When cleavage on the (110) plane of RuTi (Pm-3m) (cut between atomic planes 2.17 Å apart, with Ru and Ti outermost on both sides) is calculated with r²SCAN (remark: not checked against measurements), the ideal work of separation to form two surfaces relaxed with (1×1) periodicity is 5.59 J/m², the rigid W_sep (both faces together, unrelaxed) is 5.89 J/m², the maximum traction under rigid separation is 36.7 GPa, the separation δ at maximum traction is 0.6 Å and the rigid decohesion energy per bond crossing the cleavage plane is 0.61 eV.

When the gas-phase dissociative ionization e⁻ + Sc(OH)(OiPr)2 → Sc(OiPr)2⁺ + OH + 2 e⁻ is calculated with ωB97M-V//ωB97X-D3(BJ) (remark: not checked against measurements), the thermochemical threshold at 0 K is 10.92 eV.

We ran G0W0@r2SCAN + r2SCAN+rVV10 relaxation energies on substitutional lead on the gallium site in ordered Ga0.5Al0.5Sb (No. 115) (an ordered alloy) (remark: not converged with the cell's size; spin-orbit coupling matters here, and is left out; not checked against measurements) and found that its transition level ε(+1/0) measured from the VBM is 0.91 eV.

We ran LAK on r2SCAN geometries on B-site-doped BAs (F-43m) with 5.7×10²⁰ Sn atoms per cm³ (1.56% of that sublattice) (periodic array of neutral dopants, at the undoped r2SCAN lattice, no spin-orbit coupling) (remark: the same calculation in HSE06 missed its lab check) and found that its theoretical Eg(doped) − Eg(undoped), taken between host-like band edges is -0.066 eV.

When the aqueous reaction HOCl + H14Si9 (SMILES [SiH2]1[SiH]2[SiH2][SiH]3[SiH2][SiH]1[SiH2][SiH]3[SiH2]2) → HCl + H14OSi9 (SMILES O[Si]12[SiH2][SiH]3[SiH2][SiH]([SiH2][SiH]1[SiH2]3)[SiH2]2) (undissociated molecules at 1 mol/L in pure water, no explicit solvent) is calculated with ωB97M-V/SMD//B3LYP-D4 (remark: checked against only a few measurements), the ΔG_rxn at 25 °C is -309.7 kJ mol⁻¹ and the electronic energy of reaction is -316.2 kJ mol⁻¹.

We ran HSE06 (relaxed in HSE06) on interstitial H in amorphous In-Hf oxide (In:Hf = 5:1) (155-atom sample no. 1) (remark: a learned potential made the glass; not checked against measurements; the RPA puts such levels lower in energy) and found that its level depth EC − ε(+1/-1) with each charge at its own most stable site (charge -1 limited to the hydride form) is -1.03 eV and its depth of the thermodynamic transition level ε(+1/-1) below the CBM, using the most stable site for each charge is -0.59 eV.

When trimolybdenum silicide (No. 223) (Cr3Si-type structure, in tension along [100], other stresses relaxed) is calculated with r²SCAN, the minimum phonon frequency over q-points commensurate with a small supercell at a tensile strain of 15% (excluding acoustic modes at Γ, imaginary given as negative) is 1.89 THz and the minimum phonon frequency over q-points commensurate with a small supercell at a tensile strain of 17.5% (excluding acoustic modes at Γ, imaginary given as negative) is 0.83 THz.

When an Al atom (bonded to O and 2 C, and to O of the surface) of intact adsorbed AlMe2(OiPr) on monoclinic ZrO2(-111) hydroxylated to 4.5 bridged OH groups/nm² (coverage 0.75 per nm²) is calculated with PBEsol ΔSCF on r2SCAN+rVV10 geometries (remark: its lab check passed, but had no case like this; its calibration, in a metal, may not carry over; a bond of the surface opens), the BE(Al 2p3/2) relative to E_vac of the surface prior to adsorption (single-line experimental calibration) is 77.72 eV.

We ran optB88-vdW on rev-vdW-DF2 geometries on an ordered monolayer of the thiol C6H6S (R-SH → RS* + H*, R = phenyl, H* on a surface anion) on clean rutile SnO2(110) (remark: not checked against measurements; sensitive to the slab's thickness; a small difference, which magnifies errors) and found that its grafting energy per additional molecule between grafting densities of 2.33 and 3.11 nm⁻² (negative = favourable) is -1.4 eV and its grafting energy per additional molecule between grafting densities of 3.11 and 4.66 nm⁻² (negative = favourable) is -0.7 eV.

When an Mg atom dissolved interstitially in amorphous La2Si2O7 (charge +2, Fermi level at mid-gap, mean over cells' lowest sites) is calculated with HSE06 on r2SCAN geometries (remark: not checked against measurements; a learned potential made the glass; the glass settled further in some cells), the solution energy relative to a free magnesium atom is -5.21 eV.

We ran ωB97M-V on a saddle from the learned potential OrbMol-v2 on the gas-phase abstraction Ru(CH3)Cp(CO)2 + O → Ru(CH2)Cp(CO)2 + OH (remark: not checked against measurements; DFT didn't confirm this saddle) and found that its transition-state electronic energy relative to the separated reactants, triplet path, step 2 of 2 is -12.1 kJ mol⁻¹.

We ran HSE06 on substitutional chromium on the boron site in boron nitride (No. 216) (charge -2, spin 5/2, about Td symmetry, nucleus: N with 4 B at 1.53 to 1.58 Å, 4.0 Å from the atom with the most spin, mean of 12 alike) and found that its smallest-magnitude principal value of the ¹⁴N hyperfine tensor is 1.84 MHz, its principal component of A(¹⁴N) with the second-largest magnitude is 1.86 MHz, its ¹⁴N hyperfine A-tensor eigenvalue with the largest absolute value is 2.29 MHz and its part of the ¹⁴N hyperfine constant a_iso due to core-electron spin polarization is -0.04 MHz.

When HfO2:La,P (6.25 and 6.25 cat%, respectively) in the monoclinic P21/c phase (stress-free, one quasi-random Hf28La2P2O64 cell) is calculated with r2SCAN+rVV10, the ECN(O) is 2.9 and the mean O bond length is 2.050 Å.

We ran PBEsol ΔSCF on r2SCAN+rVV10 geometries on a C atom (in C6H17HfN2O2; bonded to 3 H and N; one of 2 alike) of the adsorbed product of the step O-Hf(NEtMe)3* + H2O2 → O-Hf(NEtMe)2(OOH)* + HNEtMe (earlier: Hf(NEtMe)4 binds at O-H and loses NEtMe as HNEtMe) on α-cristobalite SiO2(101) with 4.9 single silanols per nm² (coverage 0.61 per nm²) (remark: not checked against measurements; the product may have lower forms) and found that its C 1s core-level shift (CLS) vs. C bonded to 3 H and N in gas-phase TEMAH, averaged over 4 such atoms is -0.17 eV.

We ran HISS on an O vacancy near the o-HfO2(100)/a-SiO2 interface (0.7 Å into the orthorhombic HfO2 from interface 1, at a site bonded to 2 Hf) (remark: one site in one model; a lower state of another sort isn't counted; the same calculation in HSE06 missed its lab check) and found that its effective correlation energy U_eff at charge state +1 is 0.54 eV.

We ran PBEsol ΔSCF on r2SCAN+rVV10 geometries on a surface Ta atom (bonded to H and 10 Ta, and to C of the adsorbate; 0.1 Å above the adsorbate-free surface's top heavy atom; one of 3 alike) beside the adsorbed product of the step Et* → CH2=CH2* + H* (earlier: Et is adsorbed alone) on bare Ta(110) surface (coverage 0.81 per nm²) (remark: the product may have lower forms) and found that its Ta 4f7/2 BE (vs. EF, one-point calibration to experiment) is 22.12 eV and its Ta 4f7/2 relative binding energy (substrate line set to zero) is 0.55 eV.